Calculated properties

compound & case & theory & remark & result \\
\hline
reaction tmm* → CH2CCH2* + CH2* on Cu(111) & tmm: trimethylenemethane & rev-vdW-DF2 & the saddle has no imaginary mode on a rigid slab & TS bond distance of the cleaving C–C bond 2.56 angstrom; q_ads(TS), net Bader charge -0.79 e; ZPE correction to the forward barrier -0.15 eV \\
the reaction CH3C(O)CHC(CH2)O* → CH3C(O)CHCCH2* + O* on Si-terminated IrSi(011) (axes b < a < c) & - & harmonic transition-state theory on rev-vdW-DF2 & this method missed its lab check on barriers & log10 of the rate constant of the forward reaction in s⁻¹ at 200 °C -0.4; log10 of the rate constant of the forward reaction in s⁻¹ at 300 °C 2.2; log10 of the rate constant of the forward reaction in s⁻¹ at 400 °C 4.0; log10 of the reverse rate constant in s⁻¹ at 300 °C, per site at unit coverages 9.1 \\